Simulation summary

* monoclinic ZrO₂, complex of a Ti atom occupying a Zr lattice site and the O self-interstitial, charge -1, spin 1/2, about C1 symmetry, nucleus: O with 3 Zr at 2.05 to 2.18 Å, 2.53 Å from the atom with the most spin: HSE (remark: this charge is never the stable one) isotropic hyperfine parameter a for ¹⁷O -7.63 MHz, anisotropic ¹⁷O hyperfine coupling constant b (A∥ = a + 2b) -5.80 MHz, N↑ − N↓ in the atom's Voronoi cell 0.032 electrons, Ns↑ − Ns↓ in the atom's PAW sphere 0.001 electrons, l = 1 component of the spin population in the atom's PAW sphere 0.028 electrons
* baddeleyite-type HfO₂, Hg atom occupying a Hf lattice site, charge -3, spin 1/2, about C1 symmetry, nucleus: O with 3 Hf at 2.03 to 2.15 Å, 2.55 Å from the atom with the most spin: PBEsol on HSE06 geometries (remark: this charge is never the stable one) isotropic hyperfine parameter a for ¹⁷O -58.4 MHz, anisotropic ¹⁷O hyperfine coupling constant b (A∥ = a + 2b) -4.55 MHz, ¹⁷O NQCC -0.96 MHz, N↑ − N↓ in the atom's Voronoi cell 0.054 electrons
* ZrHfO₄ (Pc), Ta atom occupying a Hf lattice site, polar orthorhombic phase, Hf and Zr in alternate (001) planes, charge 0, spin 1/2, about C1 symmetry, nucleus: O with 1 Ta at 2.09 Å, 2 Zr at 2.14 to 2.25 Å and 1 Hf at 2.28 Å, 2.09 Å from the atom with the most spin: r²SCAN on HSE06 geometries (remark: in a test radical the isotropic part was over 25% off the all-electron value) isotropic hyperfine parameter a for ¹⁷O -0.14 MHz, anisotropic ¹⁷O hyperfine coupling constant b (A∥ = a + 2b) -2.12 MHz
* tetragonal GeO₂, Os atom occupying a Ge lattice site, charge 0, spin 1, about D2h symmetry, nucleus: O with 2 Ge at 1.88 Å and 1 Os at 1.95 Å, 1.95 Å from the atom with the most spin, mean of 2 alike: DD-PBE0 on HSE06 geometries isotropic hyperfine parameter a for ¹⁷O 1.13 MHz, anisotropic ¹⁷O hyperfine coupling constant b (A∥ = a + 2b) -4.87 MHz, ¹⁷O NQCC 7.26 MHz, N↑ − N↓ in the atom's Voronoi cell 0.094 electrons
* sapphire (Al₂O₃), complex of a Ga atom occupying an Al lattice site and a La atom occupying an Al lattice site, charge -1, spin 1/2, about C1 symmetry, nucleus: O with 3 Al at 1.82 to 1.94 Å, 1 Ga at 2.13 Å and 1 La at 2.80 Å, 2.13 Å from the atom with the most spin: DD-PBE0 on HSE06 geometries (remark: this charge is never the stable one) isotropic hyperfine parameter a for ¹⁷O -185 MHz, anisotropic ¹⁷O hyperfine coupling constant b (A∥ = a + 2b) -17.7 MHz, ¹⁷O NQCC 2.46 MHz, N↑ − N↓ in the atom's Voronoi cell 0.123 electrons
* hexagonal La₂O₃ (P3̄m1), complex of a Si atom occupying a La lattice site and a Sr atom occupying a La lattice site, charge +1, spin 1/2, about C1 symmetry, nucleus: O with 4 La at 2.37 to 2.45 Å, 2.88 Å from the atom with the most spin: DD-PBE0 on HSE06 geometries (remark: a lower, rearranged state exists) isotropic hyperfine parameter a for ¹⁷O -4.38 MHz, anisotropic ¹⁷O hyperfine coupling constant b (A∥ = a + 2b) -6.21 MHz, ¹⁷O NQCC -0.85 MHz, N↑ − N↓ in the atom's Voronoi cell 0.034 electrons
* cubic Y2O3 (Ia-3), Fe on Y's site, charge +1, spin 2, on the Y site with 6 O at a mean 2.28 Å, about Ci symmetry, nucleus: O with 1 Fe at 2.24 Å and 3 Y at 2.24 to 2.29 Å, 2.24 Å from the atom with the most spin, mean of 2 alike: r²SCAN on HSE06 geometries (remark: in a test radical the isotropic part was over 25% off the all-electron value) isotropic hyperfine parameter a for ¹⁷O -13.9 MHz, anisotropic ¹⁷O hyperfine coupling constant b (A∥ = a + 2b) -4.41 MHz
* β-Ga2O3 (C2/m), Sb on Ga's site, charge +1, spin 1/2, on the Ga site with 6 O at a mean 2.00 Å, about Cs symmetry, nucleus: O with 3 Ga at 1.89 to 2.12 Å and 1 Sb at 2.17 Å, 2.17 Å from the atom with the most spin, mean of 2 alike: HSE (remark: this charge is never the stable one) isotropic hyperfine parameter a for ¹⁷O -98.5 MHz, anisotropic ¹⁷O hyperfine coupling constant b (A∥ = a + 2b) -14.1 MHz, ¹⁷O NQCC -2.17 MHz, EFG asymmetry parameter η 0.54, N↑ − N↓ in the atom's Voronoi cell 0.090 electrons, Ns↑ − Ns↓ in the atom's PAW sphere 0.011 electrons